1. GaP (F-43m), perfect screw dislocation, Burgers vector 1/2⟨110⟩, line along ⟨110⟩, core structure: glide set, reconstructed with a double period, dipole array with cores 19 Å apart: HSE06 on r2SCAN geometries (remark: not checked against measurements) dislocation line energy (core + elastic) 0.896 eV/Å